Computed values

| formula | symmetry | method | remark | result |
|---|---|---|---|---|
| B4P3N | Imm2 | GFN1-xTB (tight binding) | - | hole effective mass (harmonic mean over directions) 0.467 m_0; ω_max(Γ) of the simulation cell 1084 cm⁻¹ |
| MgLiNaCl₄ | P2/m, monoclinic | DFT (r2SCAN) | doubtful | hole effective mass (harmonic mean over directions) 1.635 m_0 |
| GaAg₂BS₄ | I4̄, tetragonal | DFT-LDA | - | hole effective mass (harmonic mean over directions) 0.718 m_0; VRH shear modulus G 25.09 GPa; polycrystalline Young's modulus (Hill) 69.25 GPa; elastic stiffness coefficient c11 126.2 GPa; elastic stiffness coefficient c12 86.06 GPa |
| LiTlZrF6 | P312 | DFT (r2SCAN) | - | hole effective mass (harmonic mean over directions) 1.485 m_0 |
| Cd₃ZnSeS₂Te | Cm, monoclinic | DFT (r2SCAN) | - | hole effective mass (harmonic mean over directions) 0.297 m_0; ω_max(Γ) of the simulation cell 269.5 cm⁻¹; Zn₄SeS₂Te–Cd₄SeS₂Te mixing energy (Cm endmembers as reference) 27.87 meV/atom |
| CsCuClI | Cmcm | BEEF-vdW | - | hole effective mass (harmonic mean over directions) 0.992 m_0 |
| Ca₂NaSbO | P4/mmm, tetragonal | mBJ | - | hole effective mass (harmonic mean over directions) 0.245 m_0 |
| SrRaSe₂ | R3̄m, rhombohedral | DFT (PBEsol) | doubtful: two programs disagree under PBEsol | hole effective mass (harmonic mean over directions) 0.496 m_0 |
| Ag₂MgGeSe₄ | I4̄, tetragonal | vdW-DF3-opt1 | - | hole effective mass (harmonic mean over directions) 0.194 m_0 |
| HgBaSe₂ | Amm2, orthorhombic | DFT (r2SCAN) | - | hole effective mass (harmonic mean over directions) 0.768 m_0 |
| LiSbSe₂ | R3̄m, rhombohedral | MS0 | - | hole effective mass (harmonic mean over directions) 0.735 m_0 |
| Cd₂RbCsP₂ | P3̄m1, trigonal | TM | - | hole effective mass (harmonic mean over directions) 0.112 m_0 |
| CdBeSi₂P₄ | I4̄, tetragonal | GLLB-SC | - | hole effective mass (harmonic mean over directions) 0.342 m_0 |
| LiInSe2 | P-4m2 | PBEsol+SOC | - | hole effective mass (harmonic mean over directions) 0.350 m_0 |
| YK₂RbI₆ | R3̄, rhombohedral | DFT (PBEsol) | - | hole effective mass (harmonic mean over directions) 0.886 m_0; VRH shear modulus G 3.53 GPa; polycrystalline Young's modulus (Hill) 9.50 GPa; elastic stiffness coefficient c11 16.45 GPa; elastic stiffness coefficient c12 9.32 GPa; elastic stiffness coefficient c13 7.86 GPa |
| MgHg₂PbTe₂S₂ | C2, monoclinic | DFT (r2SCAN) | doubtful | hole effective mass (harmonic mean over directions) 1.964 m_0 |
| LiBrF₆ | R3̄m, rhombohedral | rMS-RPBEl | - | hole effective mass (harmonic mean over directions) 3.274 m_0 |
| LuHBrI | P6₃mc, hexagonal | DFT-LDA | - | hole effective mass (harmonic mean over directions) 0.853 m_0 |
| ZnCdMg₂Se₄ | R3m, rhombohedral | MGGAC | - | hole effective mass (harmonic mean over directions) 0.647 m_0 |
| W4S2TeSe5 | Cm | optB88-vdW | - | hole effective mass (harmonic mean over directions) 0.923 m_0; W₂STe₃–W₂SSe₃ mixing energy (P3m1 endmembers as reference) 5.793 meV/atom |
| CaSrNCl | R3̄m, rhombohedral | WC | doubtful | hole effective mass (harmonic mean over directions) 2.573 m_0 |
| Ca2SrSn2O7 | I4/mmm | WC | - | hole effective mass (harmonic mean over directions) 1.188 m_0 |
| InSc₄AlN₆ | P3m1, trigonal | DFT (PBEsol) | - | hole effective mass (harmonic mean over directions) 0.500 m_0; VRH shear modulus G 144.3 GPa; polycrystalline Young's modulus (Hill) 353.1 GPa; elastic stiffness coefficient c11 418.6 GPa; elastic stiffness coefficient c12 120.6 GPa |
| Cs₂SiCl₆ | Fm3̄m, cubic | DFT (PBEsol) | doubtful | hole effective mass (harmonic mean over directions) 2.037 m_0 |